Computed values

r2SCAN+U (on a learned potential's structures, which DFT didn't relax again where its forces were small, with any size correction from that potential's own relaxations) run on SnNi2PbO6 [R3, no. 146], ion: O, by: vacancy, directions: 3 (remark: here with no correction for the supercell's size) finished: migration barrier for O by vacancies in all three directions = 1.08 eV
GW (G0W0@r2SCAN) run on Au3SbS3 [R3c, no. 161], start: r²SCAN finished: calculated band gap = 2.16 eV
HSEsol run on Mn23Ba11KBP24 [Cm, no. 8] finished: calculated band gap = 0.83 eV
DFT-r2SCAN run on Ni2Nb3Si [Imma, no. 74] finished: density = 8.17 g/cm³, energy above competing phases = 93 meV/atom, cohesive energy = 5.91 eV/atom, states at Fermi level = 0.86 per eV per atom
DFT-r2SCAN run on CuK15Si16O16N16 [P1, no. 1] finished: density = 3.07 g/cm³, energy above competing phases = 41 meV/atom, cohesive energy = 5.15 eV/atom
DFT-PBEsol run on HfRe3N6 [P63/mcm] finished: magnetic moment = 0.00 μB per atom
DFT-r2SCAN run on Ti3Lu2Rb2O10 [Pbca, no. 61] finished: bulk modulus = 94 GPa
r2SCAN+rVV10 run on Na8SiS6O24 [P-3, no. 147] finished: density = 2.68 g/cm³, energy above competing phases = 32 meV/atom, cohesive energy = 4.50 eV/atom